We ran DFT (PBEsol) on a rhombohedral NiRh4(10-11) slab in R-3m, no. 166 (9.2 Å thick film) and found that its calculated band gap is 0.00 eV.